Calculated properties

BeTe (P4₂/mnm, #136), +2% uniaxial strain along [110], other dimensions held by r2SCAN meta-GGA -> energy relative to the unstrained structure 2.433 meV per atom, uniaxial stress (tension positive) 1.632 GPa